B-O5Ta2 was studied in optB88-vdW, where its orientationally averaged effective hole mass (harmonic average) equals 3.534 m0.

Within GGA-PBEsol, trigonal ordered Mg0.5Cd0.25Zn0.25S (space group P3m1, trigonal) (constrained to the Mg2CdZnSe4 lattice) is found to have an electron effective mass of 0.18 m0.

orthorhombic CuInNiSn (space group Pmn2_1, orthorhombic) was studied in GGA-PBE, where its DOS near EF (about ±0.2 eV) equals 0.391 states/eV per atom.

orthorhombic O5Si2Zn (space group Cmcm, orthorhombic) was studied in SevenNet-l3i5 (machine-learned potential), where its bulk modulus B0 equals 168 GPa.

Within PET-OMat-S (machine-learned potential), monoclinic Co3P4Rh3Sc (space group Pm, monoclinic) is found to have an average volume per atom of 12.8 A^3/atom.

tetragonal Ag2S4SnZn (space group I-42m, tetragonal) was studied in GGA-PBEsol, where its unit-cell parameter a equals 5.473 Å, its c-axis length equals 11.88 Å, its crystal density equals 4.927 g cm⁻³, its mean NN distance equals 2.392 Å, its minimum first-shell distance around Zn equals 2.342 Å and its largest Zn–ligand distance in the first coordination shell equals 2.342 Å. Experiment gives Ag2S4SnZn (I-42m) a = 5.786, c = 10.829 Å (pirquitasite, stannite type). Experiment gives Ag2S4SnZn (pirquitasite, I-4) a density of 4.822 g/cm³ (X-ray density, natural mineral).

tetragonal ordered Zr0.25Ti0.75O2 (space group P-4m2, tetragonal) (under uniaxial strain of -1.5% in the [110] direction) was studied in rigid-ion Morse (force field), where its ΔE vs. the undeformed cell equals 1.867 meV/atom and its uniaxial stress (+ tensile, − compressive) equals -3.266 GPa.

Within PET-OMat-S+D3(BJ) (machine-learned potential), triclinic ordered WS1.25Se0.75 (space group P1, triclinic) is found to have an average volume per atom of 18.5 A^3/atom.

PtNi7Si8 (space group Cm) (+3% uniaxial strain along [010]) was studied in r2SCAN+rVV10, where its average volume per atom equals 12.3 A^3/atom.

Within HSE, a sheet of MoS6W2 is found to have a theoretical E_gap of 2.42 eV.

rhombohedral NaSe2V (space group R-3m, rhombohedral) was studied in HSE, where its net magnetic moment μ equals 0.50 μB per atom.

Within r²SCAN, V3Sb2 (space group R-3m) is found to have an average volume per atom of 17.8 A^3/atom.

Within PET-OMat-S+D3(BJ) (machine-learned potential), marcasite-type RuSb2 (-2% biaxial strain parallel to (001)) is found to have a ΔE vs. the undeformed cell of 19.86 meV/atom and an avg. in-plane stress (+ = tension) of -7.859 GPa.

rhombohedral InN5Sc3Y (space group R3m, rhombohedral) was studied in PET-OMat-S (machine-learned potential), where its VRH shear modulus G equals 113.3 GPa, its polycrystalline Young's modulus (Hill) equals 280.5 GPa, its elastic modulus C11 equals 348.3 GPa, its elastic modulus C12 equals 101.9 GPa, its elastic modulus C13 equals 88.24 GPa and its elastic modulus C33 equals 349.2 GPa.

Within AM05, rhombohedral Bi2CaO6Sn (space group R-3, rhombohedral) (remark: doubtful) is found to have an orientationally averaged effective hole mass (harmonic average) of 4.787 m0.

Within SevenNet-0 (machine-learned potential), PtRh2Ni3Al6 (space group Pmm2) (remark: doubtful: it relaxed to a cell whose proportions differ from the given one's by over 8%) is found to have an average volume per atom of 13.1 A^3/atom.